hexagonal Zr₃C₂P (space group #194) by N12 → density of states within about 0.4 eV of the Fermi energy 0.287 states/eV per atom
MoP (space group P-6m2) by PBEsol → density of states within about 0.4 eV of the Fermi energy 0.403 states/eV per atom, arithmetic mean of the Voigt and Reuss shear moduli 144.9 GPa, polycrystalline Young's modulus (Hill) 361.3 GPa, elastic tensor component C11 364.8 GPa, elastic tensor component C12 133.4 GPa, elastic tensor component C13 166.8 GPa
SrIn2 (space group Imma) by PBEsol+SOC → density of states within about 0.4 eV of the Fermi energy 0.417 states/eV per atom
VCu3 (space group P4/mmm) by PBEsol → density of states within about 0.4 eV of the Fermi energy 0.690 states/eV per atom
tetragonal BiSn₂In₂Sb (space group #115) by r²SCAN+rVV10+SOC → density of states within about 0.4 eV of the Fermi energy 0.449 states/eV per atom
tetragonal AlPd₂Hf (space group #139) by LAK → density of states within about 0.4 eV of the Fermi energy 0.508 states/eV per atom, structural energy difference relative to the Fm3̄m form 0.38 meV per atom
tetragonal Ni₂ScSi₂ (space group #139), on the lattice of EuNi2Si2 by OFR2 → density of states within about 0.4 eV of the Fermi energy 0.686 states/eV per atom
orthorhombic Ni₆Zr₂HfMg₃ (space group #71) by HISS → density of states within about 0.4 eV of the Fermi energy 0.508 states/eV per atom, formation energy referenced to the Fm3̄m phases of MgZrNi₂ and MgHfNi₂ 0.418 meV per atom
SrAgSi3 (space group Fmm2) by rSCAN → density of states within about 0.4 eV of the Fermi energy 0.237 states/eV per atom
trigonal SnWSe₃Te (space group #156) by rVV10 → density of states within about 0.4 eV of the Fermi energy 0.388 states/eV per atom
CuAu-I-type PdMn by WC → density of states within about 0.4 eV of the Fermi energy 0.464 states/eV per atom, maximum local spin moment 3.653 μB; vs lab value: PdMn (CuAuI type, P4/mmm): ordered moment = 4.4 μB (for Mn, 298 K, neutron diffraction)
triclinic InAuSr (space group #2) by AM05 → density of states within about 0.4 eV of the Fermi energy 0.533 states/eV per atom
monoclinic NiPtTe₄ (space group #10) by r²SCAN → density of states within about 0.4 eV of the Fermi energy 0.455 states/eV per atom
orthorhombic Zn₃Pd₃Mg₅Lu (space group #44) by HISS → density of states within about 0.4 eV of the Fermi energy 0.299 states/eV per atom
orthorhombic Y₂SiGe₃ (space group #20) by rev-vdW-DF2 → density of states within about 0.4 eV of the Fermi energy 0.371 states/eV per atom
monoclinic In₂CaGe₂ (space group #12) by PBEsol → density of states within about 0.4 eV of the Fermi energy 0.173 states/eV per atom